Simulation summary

* Si self-diffusion along the Σ11 (113)[1-10] symmetric tilt grain boundary in diamond-cubic Si, defect charge 0: hybrid DFT (HSE06) (remark: not checked against measurements) migration barrier of the Si self-interstitial (along [1-10]) 0.40 eV, migration barrier of the Si self-interstitial (along [33-2]) 0.44 eV